Computed values

LDA gives tetragonal Sr₂ZrSnO₆ (I4/m) (remark: doubtful) a directional harmonic mean hole mass ⟨1/mh*⟩⁻¹ of 2.348 m₀.

MS2 predicts that monoclinic RuMn₃O₈ (Pm) (remark: not the ground state) has a density of states N(E) averaged over approximately EF ± 0.4 eV of 0.173 states/eV per atom, a DOS spin polarization near EF of -1.56 % and a maximum local spin moment of 2.709 μB.

GFN1-xTB (tight binding) predicts that rhombohedral In₄P₂AsSb (R3m) (remark: without LO-TO splitting) has a highest phonon wavenumber at q = 0 (without LO–TO splitting) of 330 1/cm.

MS2 predicts that orthorhombic TiWAl₂ (Cmmm) has a density of states N(E) averaged over approximately EF ± 0.2 eV of 0.539 states/eV per atom and a mean Fermi velocity ⟨vF⟩ of 4.378 10⁵ m/s.